{"compound": "In₂AlSb₃", "space_group": "I4̄m2", "method": "r2SCAN+rVV10", "remark": "without LO-TO splitting", "highest zone-center phonon [cm⁻¹]": 312}